DFT results

Compound & System & Method & Remark & Franck–Condon level for +1 → 0 above the valence band top of 4H-SiC [eV] & Structural relaxation energy after vertical charging, q = +1 to q = 0 [eV] & Configuration-coordinate difference ΔQ between the +1 and 0 charge states [amu^½ Å] \\
\hline
O vacancy close to the interface between SiO2 and 4H-SiC(11-20) & z = 2.0 Å into a-SiO2 (z = 0 at interface 1), bonding neighbors: 2 Si & HSE & one site in one model; one charge is only metastable; this method missed its lab check; includes rebonding & 1.09 & 1.12 & 3.3 \\